Calculated properties

zinc aluminum gallium oxide glass (Zn0.4Al0.31Ga0.29O1.3)
functional: r²SCAN+rVV10
remark: a learned potential made the glass
ρ: 4.55 g cm⁻³

Ta2O5 glass, S_Ta defect, site-averaged
functional: HSE06
remark: this method failed its lab check; a learned potential made the glass
charge-state transition level (+/0) referenced to the VBM: 4.32 eV
charge-state transition level (+/0) under the CBM: 0.57 eV
charge-state transition level (0/-) referenced to the VBM: 1.70 eV
charge-state transition level (0/-) under the CBM: 3.18 eV
charge-state transition level (+/-) referenced to the VBM: 3.01 eV
charge-state transition level (+/-) under the CBM: 1.88 eV